trigonal ordered Hg0.5Zn0.5Se (P3m1), (11-20) facet, film 6.2 angstroms in thickness by DFT-PBEsol → calculated lowest direct band-gap energy E_dir 1.500 eV
tetragonal silicon disulfide by DFT-PBE → density 2.197 g/cc, ⟨dNN⟩ 2.158 Å, average distance from Si to its 4 nearest neighbors 2.158 Å; vs experimental value: SiS2 (orthorhombic, Ibam): density = 2.02 g/cm³
orthorhombic ordered Mg0.25Cd0.25Zn0.25Hg0.25Te (Aem2) by PET-MAD-S 1.6 (machine-learned potential) → Voigt–Reuss–Hill shear modulus 15.89 GPa, Hill Young's modulus EH 42.08 GPa, largest normal-mode wavenumber at the simulation cell's Brillouin-zone center 262.6 cm^-1, ΔE_mix vs. Pmm2 MgCdHg2Te4 and Pmm2 MgCdZn2Te4 -2.852 meV atom⁻¹, ν (Hill average) 0.325, longitudinal sound speed in the polycrystalline material 3.266 km/s
monoclinic ordered Si2.5Ge0.5N4 (Pm), C_N defect (site 3 of 8), 1 out of 16 by DFT-PBE → lattice parameter a 7.752 Å, lattice parameter b 2.976 Å, c lattice constant 7.744 Å, mean distance between the dopant and its 3 nearest neighbours 1.833 Å, volumetric strain based on volume per atom 1.260 %